Calculated properties

Crystal & Case & Functional & Ta-N distance (bond to the leaving group) [Å] & Ta-F distance (new bond) [Å] & Angle between the new bond and the bond to the leaving group [degrees] \\
\hline
intermediate in the aqueous cleavage of the Ta-N bond of TaO(OH)2-NHTaO(OH)2 (a cluster model of the oxidised surface of a nitride of Ta) by HF with H3O⁺ & 3 further explicit waters, etchant at 1 mol/L, its parts already together, a path on which the metal first binds the new group; at this point: with the bond whole and a new group other than water on the metal & B3LYP-D4/C-PCM & 2.267 & 1.976 & 79 \\